Calculated properties

bare Pnma-NiSi(010) (shortest cell edge along b), surface Ni atom (bonded to H and 4 Si, and to Si of the adsorbate; 0.1 Å above the adsorbate-free surface's top heavy atom) beside reacted SiH3Cl (split into SiH3 (on Ni and Si) and Cl (on Si)), coverage 0.89 per nm² by PBEsol ΔSCF on r²SCAN+rVV10 geometries (remark: its lab check passed, but had no case like this; the thin slab distorts; the surface is metastable, as it has a lower form; other products may be lower) -> Ni 2p3/2 binding energy shift relative to the substrate peak -0.43 eV